Calculated properties

Crystal & Space group & Case & Functional & Result \\
\hline
Rb$_{2}$AlB$_{3}$O$_{7}$ & P2$_{1}$/c & temperature: 300 & Boltzmann equation in r²SCAN & mean width of the phonons, as a share of their frequency, in r2SCAN at 300 K 6.2 %; share of the lattice thermal conductivity that is tunnelling between modes in r2SCAN at 300 K 59 % \\
AgBiSbAs$_{5}$P$_{8}$ & Pnma & temperature: 300 & Boltzmann equation in r²SCAN & mean width of the phonons, as a share of their frequency, in r2SCAN at 300 K 4.3 % \\
Pb$_{2}$OF$_{2}$ & P4$_{2}$/nmc & temperature: 300 & Boltzmann equation in r²SCAN & mean width of the phonons, as a share of their frequency, in r2SCAN at 300 K 14.7 % \\
Cs$_{5}$TaCu$_{2}$P$_{4}$ & P2$_{1}$/c & temperature: 300 & Boltzmann equation in r²SCAN & mean width of the phonons, as a share of their frequency, in r2SCAN at 300 K 8.7 % \\